Calculated properties

- ScInS2 [R-3m]: DFT-r2SCAN first-step mass loss due to S release 7.2 %
- cesium tin sulfide (CsSnS2) [C2]: r²SCAN+rVV10 first-step mass loss due to S release 10.2 %
- Cu2HfTeS2 [C2/m]: DFT-r2SCAN first-step mass loss due to S release 4.3 %
- potassium vanadium sulfide (K3VS4) [I-43m]: r²SCAN+rVV10 first-step mass loss due to S release 7.2 %